{"compound": "elementary step SiH2OH* + * → SiH2* + OH* on Ru(0001)", "method": "harmonic transition-state theory on r2SCAN+rVV10//rev-vdW-DF2", "remark": "the same calculation in rev-vdW-DF2 missed its lab check on barriers; the barrier may be far too high, as the path may not begin at the reactant's lowest pose", "log10 of the reverse rate constant in s⁻¹ at 300 °C, per site at unit coverages": 8.3}
{"compound": "AlH(hfac)(a) → AlH(a) + hfac(a) on the iridium (111) surface", "system": "hfac: hexafluoroacetylacetonate", "method": "harmonic transition-state theory on optB88-vdW//rev-vdW-DF2", "remark": "the same calculation in rev-vdW-DF2 missed its lab check on barriers", "log10 of the reverse rate constant in s⁻¹ at 300 °C, per site at unit coverages": 11.1}
{"compound": "surface reaction SiH(ads) → H(ads) + Si(ads) on Si-terminated C54-phase TiSi2(111)", "method": "harmonic transition-state theory on optB88-vdW//rev-vdW-DF2", "remark": "the same calculation in rev-vdW-DF2 missed its lab check on barriers; the surface itself rearranges", "log10 of the reverse rate constant in s⁻¹ at 300 °C, per site at unit coverages": 9.5}
{"compound": "the reaction Si2H6* → 2 SiH3* on Mo(110) precovered with 8.9 Cl per nm²", "system": "1.12 nm² cell", "method": "harmonic transition-state theory on rev-vdW-DF2", "remark": "this method missed its lab check on clean surfaces' barriers; the layer rearranges into a higher form than its reference, and a lower one may exist; only an estimate, as no saddle converged", "log10 of the reverse rate constant in s⁻¹ at 300 °C, per site at unit coverages": 6.1, "log10 of the unblocked reaction probability per gas-surface encounter at 300 °C (no blocking by the layer)": -13.9}
{"compound": "the reaction cyclo[CH2CH2CH2CH2CH2]* → cyclo[CH2CH2CH2CH2CH]* + H* on Rh(211)", "method": "harmonic transition-state theory on RPBE//rev-vdW-DF2", "log10 of the reverse rate constant in s⁻¹ at 300 °C, per site at unit coverages": 6.4, "log10 of the reaction probability per gas-surface collision at 300 °C": -10.7}
{"compound": "the reaction Al(N(CH3)2)2* + TiI4* → Al(N(CH3)2)2I* + TiI3* on Al-terminated γ-TiAl(110)", "method": "harmonic transition-state theory on optB88-vdW//rev-vdW-DF2", "remark": "the same calculation in rev-vdW-DF2 missed its lab check on barriers; the program warned about an electronic state; close to its periodic image, so may depend on the cell's size", "log10 of the reverse rate constant in s⁻¹ at 300 °C, per site at unit coverages": 1.0}
{"compound": "dissociation of adsorbed SiH2OH into adsorbed SiH2 and OH on Si-terminated hexagonal MoSi2(10-11)", "method": "harmonic transition-state theory on optB88-vdW//rev-vdW-DF2", "remark": "the same calculation in rev-vdW-DF2 missed its lab check on barriers", "log10 of the reverse rate constant in s⁻¹ at 300 °C, per site at unit coverages": 10.9}
{"compound": "dissociation of adsorbed Mo(NH3)Br into adsorbed Mo(NH2)Br and H on Mo/N-terminated β-Mo2N(001)", "method": "harmonic transition-state theory on RPBE//rev-vdW-DF2", "remark": "the program warned about an electronic state", "log10 of the reverse rate constant in s⁻¹ at 300 °C, per site at unit coverages": -1.6}